Computed values

Within r2SCAN+rVV10, the reaction O-SiH3* + N2H4 → O-SiH2(NHNH2)* + H2 (co-reactant's ligand exchange; following O-H* + SiH3(NiPr2) → O-SiH3* + HNiPr2; the grafted Si is bonded to one O of the surface) on α-cristobalite SiO2(101) surface with a single-silanol density of 4.9 nm⁻² (1.63 nm² simulation cell) is found to have a Si-N bond length of the newly formed bond in the product of 1.74 Å and a H-O bond length of the newly formed bond in the product of 1.00 Å.

Within HSE06 on r2SCAN geometries, an In atom (neighbours O at 2.14, 2.16, 2.31 and 2.43 Å; nearest metal Zn at 3.01 Å; 2.47 Å from the defect) with the most spin in its sphere at an O vacancy holding one H (charge 0; as H on metal; the missing O was bonded to 1 In, 1 Ga and 1 Zn; nearest metals Ga at 1.8 Å, Zn at 2.1 Å, In at 2.5 Å, Zn at 2.7 Å and Zn at 3.2 Å) in amorphous InGaZnO4 (remark: not checked against measurements; a learned potential made the glass; it may ionize in a larger cell; this method's Ga and In couplings were 30 to 70% too small in two measured radicals; the isotropic part lacks core polarization; this form is never the stable one in HSE06) is found to have an isotropic part of the ¹¹⁵In hyperfine tensor of 6299 MHz, a ¹¹⁵In A-tensor principal value (smallest by absolute value) of 6237 MHz, an intermediate-magnitude principal value of the ¹¹⁵In hyperfine tensor of 6238 MHz and a largest-magnitude principal value of the ¹¹⁵In hyperfine tensor of 6420 MHz.

Within HSE06 on r2SCAN geometries, a Zn atom (neighbours O at 1.84, 1.90 and 1.98 Å; nearest metal Ga at 2.68 Å; 2.21 Å from the defect) at an O vacancy (charge +1; the missing O was bonded to 2 Ga and 2 Zn; nearest metals Ga at 1.8 Å, Zn at 2.2 Å, Zn at 2.4 Å, Ga at 3.0 Å and Zn at 3.1 Å) in amorphous phase of In-Ga-Zn-O with 1:3:6 cation stoichiometry (remark: a learned potential made the glass; it may ionize in a larger cell; this form is never the stable one in HSE06) is found to have a s-orbital spin population in the atom's PAW sphere of 0.006 electrons, a l = 1 projected spin population in the atom's PAW augmentation sphere of 0.016 electrons and a d spin density integrated over the atom's PAW sphere of 0.012 electrons.

an O vacancy with added H near the interface of amorphous Al2O3 on amorphous InGaZnO4 (2.0 Å into the amorphous Al2O3 from interface 2) was studied in HISS (remark: one site in one model; a metastable level in HSE06; the passivant doesn't stay bonded at the defect; includes a wider rearrangement of the stack; the same calculation in HSE06 missed its lab check), where its ε(+2/+1) − E_VBM, a-InGaZnO4 equals 2.31 eV.

Within scalar-relativistic PBE0, the isolated neutral S–Sr diatomic system (zero of energy at infinitely separated atoms, lowest electronic state obtained) (remark: not checked against measurements) is found to have an interatomic potential at 1.8 Å of 2.297 eV, an interatomic potential at 2 Å of -1.547 eV and an interatomic potential at 2.2 Å of -3.200 eV.

Within optB88-vdW//rev-vdW-DF2, the reaction cyclo[CCCHCHCH]* → CCHCHCHC* on Mo/Si-terminated tetragonal MoSi2(110) (remark: the same calculation in rev-vdW-DF2 missed its lab check; a much lower path may exist) is found to have a forward activation barrier from the adsorbed reactant of 1.86 eV.

Within optB88-vdW//rev-vdW-DF2, a 1,3-cyclohexadiene overlayer on ruthenium(10-11) (1.59 nm² cell, chd: 1,3-cyclohexadiene) (remark: not checked against measurements) is found to have an integral adsorption energy per adsorbate at 1.3 nm⁻² (negative if bound) of -2.48 eV, an integral adsorption energy per adsorbate at 1.9 nm⁻² (negative if bound) of -2.52 eV and an integral adsorption energy per adsorbate at 3.8 nm⁻² (negative if bound) of -1.67 eV.

1L α-In2Se3 (at -2% biaxial strain, uniform polarization reversal at fixed lattice, starting with the fourfold metal below and sixfold above, s is the path length over all atoms) was studied in r2SCAN+rVV10 (remark: not checked against measurements), where its energy relative to the start at s = 0.4 Å equals 5.9 meV per 5-atom cell, its energy relative to the start at s = 0.76 Å equals 15.9 meV per 5-atom cell, its energy relative to the start at s = 1.15 Å equals 21.2 meV per 5-atom cell, its energy relative to the start at s = 1.59 Å equals 10.2 meV per 5-atom cell, its energy relative to the start at s = 1.98 Å equals -16.7 meV per 5-atom cell and its energy relative to the start at s = 2.5 Å equals -39.3 meV per 5-atom cell.

Within HSE06 on r2SCAN geometries, a Zn atom (bonded to 4 O; 3.89 Å from the defect) at an O vacancy holding one H (charge +1; as H on metal; the missing O was bonded to 1 In, 1 Ga and 2 Zn; nearest metals Ga at 1.7 Å, In at 2.2 Å, Zn at 2.9 Å, Zn at 3.0 Å and Zn at 3.0 Å) in amorphous phase of In-Ga-Zn-O with 3:1:2 cation stoichiometry (remark: such values missed their lab check; a learned potential made the glass; includes a lasting rearrangement of the glass) is found to have a ⁶⁷Zn quadrupolar coupling constant C_Q of 13.8 MHz.

Cleavage fracture on (110) planes in cubic C in No. 227 (cut across the 1.26 Å interlayer gap) was studied in r2SCAN (remark: on a k-mesh that may miss the band edges), where its computed energy gap E_g with the separation across the cleavage plane rigidly increased by 0.15 Å equals 4.22 eV, its computed energy gap E_g with the separation across the cleavage plane rigidly increased by 0.3 Å equals 3.74 eV, its computed energy gap E_g with the separation across the cleavage plane rigidly increased by 0.45 Å equals 2.73 eV, its computed energy gap E_g with the separation across the cleavage plane rigidly increased by 0.53 Å equals 2.20 eV, its computed energy gap E_g with the separation across the cleavage plane rigidly increased by 0.6 Å equals 1.74 eV and its computed energy gap E_g with the separation across the cleavage plane rigidly increased by 0.8 Å equals 0.54 eV.

the reaction of adsorbed MoO2Br2 with adsorbed Si to form adsorbed MoO2Br and adsorbed SiBr on the Si-terminated (110) facet of Mo3Si was studied in harmonic transition-state theory on RPBE//rev-vdW-DF2 (remark: the saddle has no imaginary mode on a rigid slab; the barrier may be too low, as DFT didn't follow the whole path), where its 200 °C forward rate constant per site at unit coverages, log10(k/s⁻¹) equals 4.4, its 300 °C forward rate constant per site at unit coverages, log10(k/s⁻¹) equals 5.8, its 400 °C forward rate constant per site at unit coverages, log10(k/s⁻¹) equals 6.8 and its log10 k_b (s⁻¹ per site, unit coverages) at 300 °C equals 3.0.

Interstitial Ti in BN in F-43m was studied in r2SCAN with HSE06 band edges (remark: a lower state may be missing; less sure for a partly filled d or f shell; an unsure finite-size correction; the host's gap may be too narrow), where its (4+/2+) transition level above the valence band equals 1.23 eV and its (4+/2+) transition level below the conduction band equals 4.56 eV.